Calculated properties

compound; space group; system; theory; remark; calculated band-gap energy [eV]
BaMgCu2; R-3m; (11-20) surface, 6.8 Å film; r2SCAN meta-GGA; -; 0.00
BeBr3Cs; Cmc21, #36; -; N12-SX; -; 5.78
CdSe3Zn2; P3m1, #156; (11-20) surface plane, 6.1-Å-thick slab; PBE0@PBE; -; 3.38
CdHgS3Zn; C2, #5; -; DFT-LDA; -; 0.69
Au2Bi2Ge; P-1, #2; (110) surface plane, 7.7-Å-thick slab; HSE12s; -; 0.00
Hf2S7SeZr2; Cm, #8; two-dimensional (2D) nanosheet, layer count 1; HSE12; doubtful: the k-mesh, or the interpolation on it, may be too coarse; 2.17
CaF4Mg; C2/c, #15; (001) surface plane, 7.8-Å-thick slab; HISS; -; 8.99
Ba2CuN2; I4/mmm, #139; (100) surface plane, 4.0-Å-thick slab; HSE12s; -; 0.00